Computed values

Within ωB97M-V//r2SCAN+rVV10, the reaction O-[C4H12NSi]* + HfCp2Cl2 → O-Hf(C5H5)2Cl* + [C4H12NSi]Cl (HfCp2Cl2 = dichlorobis(cyclopentadienyl)hafnium) at a full inhibitor layer of bis(dimethylamino)dimethylsilane (bound by SiMe2(NMe2)2 + H* → SiC4H12N* + C2H7N; 2.1 per nm²), less one molecule per cell, on amorphous SiO2 with 4.1 OH per nm² (1.45 nm² cell) (remark: not checked against measurements; a spectator ligand has slipped on or left its metal; one patch of a glass that a learned potential made; the reference layer relaxed to a lower form; the slab has a lower form) is found to have a transition-state level, with the zero of energy at the separated reactants of 2.06 eV and an activation barrier from the adsorbed state of 3.04 eV. Within r2SCAN on r2SCAN+rVV10 geometries, the reaction Si-CH3 + NH3 → Si-NH2 + CH4 of one molecule with one Si-CH3 bond in amorphous SiCN:H dielectric whose H atomic fraction is 39% (represented by Si36N22C28H54) (mean of representative bonds, n = 3) (remark: barely checked against measurements; the glass is a bond-switching model; probably about 0.2 eV too low, to judge by coupled cluster on molecules) is found to have an energy of the activated complex relative to the free gas and the bare glass of 2.43 eV. Within rev-vdW-DF2//r2SCAN+rVV10, the reaction Ru(tmm)(CO)3 → Ru(tmm)(CO)2* + CO* (Ru(tmm)(CO)3 = tricarbonyl(trimethylenemethane)ruthenium) at a full inhibitor layer of isopropanol (bound by iPrOH → C3H7O* + ½ H2; 3.8 per nm²), less one molecule per cell, on bare Ru(0001) (1.57 nm² cell) (remark: not checked against measurements; an unconfirmed saddle; the inhibitors move aside, over an unknown barrier) is found to have a transition-state level, with the zero of energy at the separated reactants of -2.33 eV, an activation barrier from the adsorbed state of 0.21 eV and a shift of the transition-state energy by the inhibitor, inhibited less uninhibited surface, each at its best site of 1.01 eV. Within ωB97M-V//r2SCAN+rVV10, the reaction [C4H9O3P]H* + HfCl4 → [C4H9O3P]HfCl3* + HCl at a full inhibitor layer of butylphosphonic acid (bound by BuPO3H2 + OH* → PC4H10O3* + H2O; 4.7 per nm²) on amorphous Ta2O5 with 4.7 OH per nm² (1.27 nm² cell) (remark: not checked against measurements; one patch of a glass that a learned potential made; the slab has a lower form) is found to have a transition-state level, with the zero of energy at the separated reactants of 0.12 eV, an activation barrier from the adsorbed state of 0.69 eV and a reaction energy from the separated reactants to the separated products of -0.43 eV. The reaction Al-O + NH3 → Al-NH2 + H-O of one molecule with one Al-O bond in non-crystalline Zr2Al2O7 (min. found across such bonds) was studied in PBE0-D3(BJ) on r2SCAN+rVV10 geometries (remark: barely checked against measurements; a learned potential made the glass; probably about 0.2 eV too low, to judge by coupled cluster on molecules; the search is unsure in glasses with a metal; the attacked bond doesn't fully break), where its energy of the activated complex relative to the free gas and the bare glass equals 0.86 eV. The reaction Ru(EtCp)2 → Ru(EtCp)* + EtCp* (Ru(EtCp)2 = bis(ethylcyclopentadienyl)ruthenium) at a full inhibitor layer of methanesulfonic acid (bound by MeSO3H → CH3SO3* + ½ H2; 5.4 per nm²), less one molecule per cell, on Cu (111), bare (simulation cell cross-section 1.48 nm²) was studied in rev-vdW-DF2//r2SCAN+rVV10 (remark: not checked against measurements; a surface atom is drawn up, over an unknown barrier; from a constrained structure, not a true saddle; the inhibitors move aside, over an unknown barrier; the reference layer relaxed to a lower form), where its transition-state level, with the zero of energy at the separated reactants equals 2.13 eV, its activation barrier from the adsorbed state equals 2.85 eV and its shift of the transition-state energy by the inhibitor, inhibited less uninhibited surface, each at its best site equals 2.03 eV. Within rev-vdW-DF2//r2SCAN+rVV10, the reaction O-H* + MoCl5 → O-MoCl4* + HCl at a full inhibitor layer of (dimethylamino)trimethylsilane (bound by SiMe3(NMe2) + H* → SiC3H9* + C2H7N; 3.0 per nm²), less one molecule per cell, on hydroxylated monoclinic ZrO2 (-111) surface with a bridging OH density of 4.5 nm⁻² (simulation cell cross-section 1.33 nm²) (remark: not checked against measurements; from a constrained structure, not a true saddle) is found to have a transition-state level, with the zero of energy at the separated reactants of -1.34 eV, an activation barrier from the adsorbed state of 0.33 eV and a shift of the transition-state energy by the inhibitor, inhibited less uninhibited surface, each at its best site of 0.36 eV. The reaction O-[C3H9Si]* + MoCl5 → O-MoCl4* + [C3H9Si]Cl at a full inhibitor layer of (dimethylamino)trimethylsilane (bound by SiMe3(NMe2) + H* → SiC3H9* + C2H7N; 2.7 per nm²) on amorphous Al2O3 with 7.2 OH per nm² (1.11 nm² cell) was studied in rev-vdW-DF2//r2SCAN+rVV10 (remark: not checked against measurements; one patch of a glass that a learned potential made; the slab has a lower form), where its transition-state level, with the zero of energy at the separated reactants equals 0.84 eV, its activation barrier from the adsorbed state equals 1.42 eV, its energy of the adsorbed products relative to the separated reactants equals -0.91 eV and its reaction energy from the separated reactants to the separated products equals -0.54 eV.